amorphous indium gallium oxide with an atomic In:Ga ratio of 2:1, O atom (neighbours Ga at 1.86 Å (which has 4 O), Ga at 2.08 Å (4 O), In at 2.13 Å (5 O), In at 2.47 Å (6 O); 2.46 Å from the defect) at an O vacancy (charge 0; the missing O was bonded to 1 In and 2 Ga; nearest metals In at 1.8 Å, Ga at 1.8 Å, Ga at 2.7 Å, Ga at 3.0 Å and In at 3.6 Å) | HSE06 on r²SCAN geometries (remark: such values missed their lab check; a learned potential made the glass; the structure isn't a minimum in HSE06; it may ionize in a larger cell) | quadrupole coupling C_Q of ¹⁷O 4.09 MHz | field-gradient asymmetry η 0.38
amorphous In-Ga-Zn-O (In:Ga:Zn = 2:3:1), O atom (bonded to 2 Ga and 2 Zn at 1.85 to 2.19 Å), pristine, quenched model 4 | HSE06 on r²SCAN geometries (remark: such values missed their lab check; a learned potential made the glass) | quadrupole coupling C_Q of ¹⁷O -2.18 MHz
amorphous In-Ga-Zn-O (In:Ga:Zn = 1:1:2), O atom (bonded to 1 In and 2 Zn; 3.18 Å from the defect) at an O vacancy (charge +2; the missing O was bonded to 1 In and 2 Ga; nearest metals Ga at 1.8 Å, In at 2.4 Å, Ga at 2.7 Å, Ga at 3.2 Å and In at 3.6 Å) | HSE06 on r²SCAN geometries (remark: such values missed their lab check; a learned potential made the glass) | quadrupole coupling C_Q of ¹⁷O -4.07 MHz
amorphous gallium zinc oxide with an atomic Ga:Zn ratio of 1:1, O atom (bonded to 2 Ga and 2 Zn; 3.14 Å from the defect) at an O vacancy with one H 2.5 Å away (charge -1; as H on metal; the missing O was bonded to 1 Ga and 2 Zn; the metals nearest to the vacant site are Ga at 1.6 Å, Zn at 1.7 Å, Zn at 2.2 Å, Ga at 2.9 Å and Ga at 3.3 Å) | HSE06 on r²SCAN geometries (remark: such values missed their lab check; a learned potential made the glass; metals trap two of the electrons; the sign means little, as η is near 1) | quadrupole coupling C_Q of ¹⁷O 3.08 MHz
amorphous gallium zinc oxide with an atomic Ga:Zn ratio of 5:1, O atom (bonded to 3 Ga at 1.86 to 1.93 Å), pristine, quenched model 3 | DFT-r2SCAN (remark: such values missed their lab check; a learned potential made the glass) | quadrupole coupling C_Q of ¹⁷O 5.70 MHz | field-gradient asymmetry η 0.22
InGaZnO4 in the amorphous state, O atom (bonded to 2 In and 2 Zn; 3.85 Å from the defect) at an O vacancy holding one H (charge -1; as H on metal; the missing O was bonded to 1 In, 1 Ga and 1 Zn; nearest metals Zn at 1.7 Å, In at 1.9 Å, Ga at 2.3 Å, Ga at 2.6 Å and Ga at 3.1 Å) | HSE06 on r²SCAN geometries (remark: such values missed their lab check; a learned potential made the glass; it may ionize in a larger cell; metals trap two of the electrons, and in HSE06 such forms are almost never as stable as charge +1) | quadrupole coupling C_Q of ¹⁷O -1.77 MHz
amorphous In-Ga-Zn oxide (In:Ga:Zn = 1:4:1), O atom (bonded to 1 In and 2 Ga; 3.37 Å from the defect) at an O vacancy holding two H (charge 0; as two H on metals; the missing O was bonded to 1 In, 1 Ga and 2 Zn; nearest metals Zn at 1.9 Å, Zn at 2.0 Å, In at 2.2 Å, Ga at 2.3 Å and Ga at 3.6 Å) | HSE06 on r²SCAN geometries (remark: such values missed their lab check; a learned potential made the glass; includes a lasting rearrangement of the glass) | quadrupole coupling C_Q of ¹⁷O 5.66 MHz
amorphous indium gallium oxide with an atomic In:Ga ratio of 3:1, O atom (bonded to 3 In; 2.53 Å from the defect) at an O vacancy holding one H (charge +1; as H on metal; the missing O was bonded to 3 In and 1 Ga; nearest metals In at 2.1 Å, Ga at 2.2 Å, In at 2.2 Å, In at 2.5 Å and In at 3.4 Å) | DFT-r2SCAN (remark: such values missed their lab check; a learned potential made the glass) | quadrupole coupling C_Q of ¹⁷O 5.80 MHz | field-gradient asymmetry η 0.38
amorphous indium zinc oxide with an atomic In:Zn ratio of 2:1, O atom (bonded to 3 In and 1 Zn at 1.99 to 2.23 Å), pristine, quenched model 6 | HSE06 on r²SCAN geometries (remark: such values missed their lab check; a learned potential made the glass) | quadrupole coupling C_Q of ¹⁷O 3.75 MHz
amorphous indium gallium oxide with an atomic In:Ga ratio of 1:2, O atom (bonded to 3 Ga; 2.54 Å from the defect) at an O vacancy holding one H (charge +1; as H on metal; the missing O was bonded to 1 In and 2 Ga; nearest metals Ga at 1.9 Å, In at 2.2 Å, Ga at 2.3 Å, Ga at 3.1 Å and Ga at 3.7 Å) | HSE06 on r²SCAN geometries (remark: such values missed their lab check; a learned potential made the glass) | quadrupole coupling C_Q of ¹⁷O 5.13 MHz
amorphous gallium zinc oxide with an atomic Ga:Zn ratio of 1:2, O atom (bonded to 3 Zn; 3.16 Å from the defect) at an O vacancy (charge 0; the missing O was bonded to 1 Ga and 3 Zn; nearest metals Zn at 1.5 Å, Ga at 1.7 Å, Zn at 2.2 Å, Zn at 2.2 Å and Zn at 3.3 Å) | LAK on r²SCAN geometries (remark: such values missed their lab check; a learned potential made the glass) | quadrupole coupling C_Q of ¹⁷O 4.69 MHz
amorphous In-Ga-Zn-O (In:Ga:Zn = 3:1:2), O atom (bonded to 3 In and 1 Ga; 3.83 Å from the defect) at an O vacancy holding two H (charge +2; as one H on metal and a hydroxyl; the missing O was bonded to 1 In and 2 Zn; nearest metals Zn at 1.9 Å, Zn at 2.0 Å, In at 2.1 Å, In at 3.3 Å and Ga at 3.4 Å) | LAK on r²SCAN geometries (remark: such values missed their lab check; a learned potential made the glass) | quadrupole coupling C_Q of ¹⁷O -2.46 MHz
amorphous In-Ga-Zn-O (In:Ga:Zn = 3:1:1), O atom (bonded to 1 In, 2 Ga and 1 Zn at 1.90 to 2.31 Å), pristine, quenched model 6 | DFT-r2SCAN (remark: such values missed their lab check; a learned potential made the glass) | quadrupole coupling C_Q of ¹⁷O 3.39 MHz | field-gradient asymmetry η 0.43
amorphous In-Ga-Zn-O (In:Ga:Zn = 3:2:1), O atom (bonded to 2 In, 1 Ga and 1 Zn; 3.50 Å from the defect) at an O vacancy (charge +2; the missing O was bonded to 1 In, 1 Ga and 1 Zn; nearest metals Ga at 2.2 Å, In at 2.5 Å, Zn at 2.6 Å, In at 3.1 Å and Ga at 3.5 Å) | HSE06 on r²SCAN geometries (remark: such values missed their lab check; a learned potential made the glass) | quadrupole coupling C_Q of ¹⁷O -2.84 MHz
amorphous In-Ga-Zn-O (In:Ga:Zn = 5:1:6), O atom (bonded to 2 In and 1 Ga; 3.17 Å from the defect) at interstitial H (charge -1; as H on metal; nearest metals Zn at 1.6 Å, Zn at 1.7 Å, In at 3.1 Å, In at 3.4 Å and Zn at 3.4 Å) | LAK on r²SCAN geometries (remark: such values missed their lab check; a learned potential made the glass; usually not the lowest form at this charge; includes a lasting rearrangement of the glass) | quadrupole coupling C_Q of ¹⁷O 5.14 MHz
amorphous In-Ga-Zn-O (In:Ga:Zn = 2:1:3), O atom (bonded to 1 In, 1 Ga and 1 Zn; 2.87 Å from the defect) at an O vacancy (charge 0; the missing O was bonded to 2 In, 1 Ga and 1 Zn; nearest metals In at 2.3 Å, In at 2.4 Å, Zn at 2.5 Å, Ga at 3.0 Å and Zn at 3.2 Å) | LAK on r²SCAN geometries (remark: such values missed their lab check; a learned potential made the glass) | quadrupole coupling C_Q of ¹⁷O 4.71 MHz